DFT results

With MACE-MPA-0+D3(BJ) (machine-learned potential), we obtain for TaAlBa$_2$O$_6$ [Fm$\bar{3}$m] a bulk modulus B$_0$ of 170 GPa.